We ran DFT (r2SCAN) on SrMg<sub>5</sub>(10-10) (P6/mmm) and found that its E<sub>surf</sub> is 0.69 J/m^2.
We ran r²SCAN+rVV10 on HfZrO<sub>4</sub>(10-2) (P2<sub>1</sub>) and found that its E<sub>surf</sub> is 1.77 J/m^2.
We ran DFT (r2SCAN) on Ba<sub>2</sub>YAg<sub>5</sub>S<sub>6</sub>(31-1) (C2/m) and found that its E<sub>surf</sub> is 0.44 J/m^2.
When Sc<sub>4</sub>SnO(20-1) (C2/c) is calculated with DFT (r2SCAN), the E<sub>surf</sub> is 1.15 J/m^2.
We ran DFT-LDA on YAl<sub>3</sub>N<sub>4</sub>(010) (Cm) and found that its E<sub>surf</sub> is 1.36 J/m^2.
We ran r²SCAN+rVV10 on Zn<sub>5</sub>Te<sub>4</sub>Se(10-10) (P3m1) and found that its E<sub>surf</sub> is 0.39 J/m^2.
We ran r²SCAN+rVV10 on the (110) surface of SrEr2Se4 (P2/m) and found that its E<sub>surf</sub> is 0.71 J/m^2.
When Pd<sub>5</sub>AlP(113) (P4/mmm) is calculated with DFT (r2SCAN), the E<sub>surf</sub> is 1.61 J/m^2.